First-principles data

At the HSE06 level, Ir on Hf's site in monoclinic HfO2 [P21/c] shows an Ir–O nearest-neighbour bond length for charge -5 of 1.92 Å and an off-center displacement of Ir (charge state -5) of 1.41 Å.